At the PBE+D3(BJ) level, niobium tungsten selenide (NbW3Se8) [Imm2, #44] (uniaxial strain ε = -3% along [001]) shows a lattice constant a of 3.341 Å, a lattice parameter b of 25.42 Å, a length of lattice vector c of 5.573 Å, a crystal density of 8.956 g/cm^3, an average nearest-neighbor distance of 2.526 Å and a smallest first-neighbour distance of tungsten of 2.514 Å.
At the DFT (PBEsol) level, GaAlAsSb [R3m, #160] (uniaxial strain ε = +1% along [0001]) shows a lattice constant a of 4.163 Å, a length of lattice vector c of 20.69 Å, a crystal density of 4.707 g/cm^3, an average nearest-neighbor distance of 2.515 Å, a smallest first-neighbour distance of antimony of 2.596 Å and a first-shell Sb bond distance (max.) of 2.685 Å.
At the PBE+D3(BJ) level, ZnSn3O4 [P4mm] shows a lattice constant a of 3.871 Å, a length of lattice vector c of 9.182 Å, a crystal density of 5.860 g/cm^3 and an average nearest-neighbor distance of 2.157 Å.
According to DFT (PBE), Ge5Si3 [Cm, #8] (uniaxial strain ε = -3% along [010]) has a lattice constant a of 14.89 Å, a lattice parameter b of 3.858 Å, a length of lattice vector c of 6.939 Å, a crystal density of 4.212 g/cm^3, an average nearest-neighbor distance of 2.406 Å and a smallest first-neighbour distance of silicon of 2.368 Å.
According to DFT (PBE), CdZn2O3 [Cm] has a lattice constant a of 12.49 Å, a lattice parameter b of 3.378 Å, a length of lattice vector c of 8.051 Å, a crystal density of 5.868 g/cm^3, an average nearest-neighbor distance of 2.030 Å and a lattice parameter β (conventional cell) of 104.0 deg.
At the DFT (PBEsol) level, tin zirconium titanium oxide (Sn2ZrTiO6) [P4/mmm, #123] (external pressure of 4 GPa) shows a lattice constant a of 4.010 Å, a length of lattice vector c of 7.936 Å, a crystal density of 6.147 g/cm^3, an average nearest-neighbor distance of 2.115 Å, a smallest first-neighbour distance of titanium of 1.883 Å and a first-shell Ti bond distance (max.) of 2.005 Å.
At the DFT (PBE) level, KNbO3 [Amm2] shows a lattice constant a of 3.983 Å, a lattice parameter b of 5.789 Å, a length of lattice vector c of 5.824 Å, a crystal density of 4.451 g/cm^3 and an average nearest-neighbor distance of 2.076 Å. When it is measured, a = 4.007 Å (perovskite, on the paper's own axes) and the density is 4.64 g/cm³ (298 K).
At the DFT (PBE) level, W3Ag intermetallic [P2/m, #10] shows a lattice constant a of 5.354 Å, a lattice parameter b of 4.501 Å, a length of lattice vector c of 5.606 Å, a crystal density of 16.64 g/cm^3, an average nearest-neighbor distance of 2.681 Å and a lattice parameter β (conventional cell) of 103.1 deg.
According to DFT (PBE), NaZnHBr2 [Pmmm, #47] (external pressure of 5 GPa) has a lattice constant a of 3.445 Å, a lattice parameter b of 3.643 Å, a length of lattice vector c of 7.279 Å, a crystal density of 4.529 g/cm^3 and an average nearest-neighbor distance of 2.360 Å.
According to PBE+D3(BJ), Hf3Te4 [R-3m] (-1.5% biaxial strain in the (0001) plane) has a lattice constant a of 3.686 Å, a length of lattice vector c of 46.85 Å, a crystal density of 9.451 g/cm^3, an average nearest-neighbor distance of 2.837 Å, a smallest first-neighbour distance of hafnium of 2.833 Å and a first-shell Hf bond distance (max.) of 3.167 Å.
At the DFT (PBEsol) level, a sheet of CdP2SnS6 shows a lattice constant a of 6.370 Å, an average nearest-neighbor distance of 2.189 Å and an out-of-plane distance between the outermost atoms of 3.403 Å.
According to DFT (PBE), T-lanthanum cuprate [I4/mmm, #139] ((001) in-plane biaxial strain of +2%) has a lattice constant a of 3.896 Å, a length of lattice vector c of 12.95 Å, a crystal density of 6.846 g/cm^3, an average nearest-neighbor distance of 2.137 Å, a smallest first-neighbour distance of copper of 1.948 Å and a first-shell Cu bond distance (max.) of 1.948 Å. Experimentally, unstrained La2CuO4 (Cmce) has a density of 7.03 g/cm³ (single crystal, annealed in N2). Experimentally, unstrained La2CuO4 (tetragonal, I4/mmm) has a = 3.81, c = 13.18 Å.
At the r2SCAN meta-GGA level, InBSb2 [R3m, #160] shows a lattice constant a of 4.145 Å, a length of lattice vector c of 21.20 Å, a crystal density of 5.830 g/cm^3 and an average nearest-neighbor distance of 2.442 Å.
At the rev-vdW-DF2 level, AlZrGeN [P-6m2, #187] (external pressure of 1.5 GPa) shows a lattice constant a of 3.319 Å, a length of lattice vector c of 15.48 Å, a crystal density of 4.607 g/cm^3, an average nearest-neighbor distance of 2.435 Å and an average Zr-site bond length (3 nearest neighbors) of 2.053 Å.
According to DFT (PBEsol), molybdenum chromium nitride (Mo3CrN4) [P-6m2, #187] has a lattice constant a of 2.789 Å, a length of lattice vector c of 11.08 Å, a crystal density of 8.808 g/cm^3, an average nearest-neighbor distance of 2.096 Å, a smallest first-neighbour distance of nitrogen of 2.036 Å and a first-shell N bond distance (max.) of 2.191 Å.
According to r2SCAN meta-GGA, 10H-silicon carbide [P3m1, #156] has a lattice constant a of 3.077 Å, a length of lattice vector c of 25.18 Å, a crystal density of 3.225 g/cm^3, an average nearest-neighbor distance of 1.884 Å, a smallest first-neighbour distance of silicon of 1.883 Å and a first-shell Si bond distance (max.) of 1.894 Å. In the lab, it shows a = 3.079, c = 25.184 Å (α-SiC X, hexagonal). In the lab, SiC (phase not stated) shows a density of 3.21 g/cm³ (platelets).